First-principles data

DFT-r2SCAN gives the manganese cobalt arsenide MnCoAs (F-43m, No. 216) a largest atomic moment of 3.46 μB, a magnetisation of 0.82 T, a size of the spin polarisation at Fermi level of 98 % and a lead of parallel spins over the best other order of 105 meV per magnetic atom.

DFT-r2SCAN gives the iron aluminum germanide Fe₂Al₅Ge₃ (P3m1, No. 156) (remark: the magnetic order is undecided) a largest atomic moment of 2.69 μB, a size of the spin polarisation at Fermi level of 2 % and a lead of parallel spins over the best other order of 0.0 meV per magnetic atom.

r²SCAN+U+rVV10 gives MnInO(AsO4) (P-1) a largest atomic moment of 4.20 μB and a lead of parallel spins over the best other order of -14 meV per magnetic atom.

r²SCAN+U predicts that the manganese rhodium sulfide Mn₂Rh₂S₅ (P3m1, No. 156) has a largest atomic moment of 4.39 μB, a magnetisation of 0.00 T and a lead of parallel spins over the best other order of -56 meV per magnetic atom.

r²SCAN+U gives CrF₃ (chromium(III) fluoride) (Pnma, No. 62) a largest atomic moment of 2.39 μB, a magnetisation of 0.00 T and a lead of parallel spins over the best other order of -10 meV per magnetic atom. Experiment gives CrF3 (rhombohedral VF3 type, R-3c) an ordered moment of 3 μB (for Cr, neutron diffraction).

r²SCAN+U gives CrRe2O2F7 (C2/c) (remark: the magnetic order is undecided) a largest atomic moment of 2.49 μB, a magnetisation of 0.00 T and a lead of parallel spins over the best other order of -110 meV per magnetic atom.

DFT-r2SCAN gives NdFe10Si2 (Immm) (remark: 4f moments left out) a largest atomic moment of 2.87 μB, a magnetisation of 1.66 T, a size of the spin polarisation at Fermi level of 37 % and a lead of parallel spins over the best other order of 180 meV per magnetic atom. In the lab, NdFe10Si2 (ThMn12 type, I4/mmm) shows a saturation moment per atom of 1.27 μB (293 K).

r²SCAN+U predicts that the strontium manganese oxide SrMn₃O₄ (C2/c, No. 15) has a largest atomic moment of 3.97 μB, a magnetisation of 0.00 T and a lead of parallel spins over the best other order of -172 meV per magnetic atom.

DFT-r2SCAN gives ordered Sc₀.₅Ga₀.₅N (P3m1, No. 156) (remark: the magnetic order is undecided) a largest atomic moment of 0.26 μB, a magnetisation of 0.01 T, a size of the spin polarisation at Fermi level of 48 % and a lead of parallel spins over the best other order of 2 meV per magnetic atom.

r²SCAN+rVV10 predicts that FeRh₃Bi₁₂ intermetallic (R-3, No. 148) has a largest atomic moment of 2.03 μB, a magnetisation of 0.00 T, a size of the spin polarisation at Fermi level of 0.00 % and a lead of parallel spins over the best other order of -8 meV per magnetic atom.

r²SCAN+rVV10 gives AsFeSe₂Ti (C2/m, No. 12) a largest atomic moment of 2.95 μB, a magnetisation of 0.00 T, a size of the spin polarisation at Fermi level of 0.00 % and a lead of parallel spins over the best other order of -67 meV per magnetic atom.

DFT-r2SCAN predicts that ordered FeGe₀.₂Si₀.₈ (R-3m, No. 166) has a largest atomic moment of 1.36 μB, a magnetisation of 0.00 T, a size of the spin polarisation at Fermi level of 0.00 % and a lead of parallel spins over the best other order of -24 meV per magnetic atom.

DFT-r2SCAN gives the silver zinc oxide Ag₂Zn₂O₅ (P1, No. 1) a largest atomic moment of 0.58 μB, a magnetisation of 0.00 T and a lead of parallel spins over the best other order of -9 meV per magnetic atom.

DFT-r2SCAN predicts that the iron aluminum silicide Fe₃Al₄Si (C2/c, No. 15) (remark: the magnetic order is undecided) has a largest atomic moment of 1.91 μB, a magnetisation of 0.56 T and a size of the spin polarisation at Fermi level of 52 %.

DFT-r2SCAN predicts that the strontium scandium arsenide SrSc₃As₃ (R3m, No. 160) (remark: the magnetic order is undecided) has a largest atomic moment of 0.07 μB, a magnetisation of 0.02 T, a size of the spin polarisation at Fermi level of 34 % and a lead of parallel spins over the best other order of 0.0 meV per magnetic atom.

r²SCAN+U+rVV10 predicts that the manganese iron indium oxide MnFe₃In₂O₉ (Cmcm, No. 63) has a largest atomic moment of 3.85 μB, a magnetisation of 0.07 T and a lead of parallel spins over the best other order of -184 meV per magnetic atom.